At the SevenNet-l3i5 (machine-learned potential) level, Al2GeS (I-42d) shows a min. optical phonon freq. at Γ (imag. as negative) of 87.24 1/cm.
At the DFT-PBEsol level, K2SeS (P63mc) ((0001) in-plane biaxial strain of +4.5%) shows a min. optical phonon freq. at Γ (imag. as negative) of 36.84 1/cm.
At the PET-OMat-S (machine-learned potential) level, Zr4TiAg (P4/mmm) shows a min. optical phonon freq. at Γ (imag. as negative) of 68.84 1/cm.
At the DFT-PBEsol level, CsHgSb (R3m) shows a min. optical phonon freq. at Γ (imag. as negative) of 37.50 1/cm.
At the MACE-MPA-0 (machine-learned potential) level, Mg2HfZr7Zn2 (I4mm) (uniaxial strain ∥ [001]: +3%) shows a min. optical phonon freq. at Γ (imag. as negative) of 63.92 1/cm.
According to DFT-PBEsol, K4GaBr5 (I4) (+1% biaxial strain in the (001) plane) has a min. optical phonon freq. at Γ (imag. as negative) of 38.11 1/cm, a direction-averaged optical dielectric constant of 3.098, a long-wavelength refractive index n_∞ averaged over polarisation directions of 1.760 and a linear birefringence (e-ray index minus o-ray index) of 0.031.
At the DFT-HSE06 level, Al2AsSb (P-4m2) ((001) in-plane biaxial strain of -1.2%) shows a min. optical phonon freq. at Γ (imag. as negative) of 84.30 1/cm.
According to r²SCAN+D3(BJ)-ATM, Rb2AgZrOF5 (I4mm) has a min. optical phonon freq. at Γ (imag. as negative) of -60.49 1/cm, a direction-averaged optical dielectric constant of 2.519, a long-wavelength refractive index n_∞ averaged over polarisation directions of 1.587 and a linear birefringence (e-ray index minus o-ray index) of 0.102.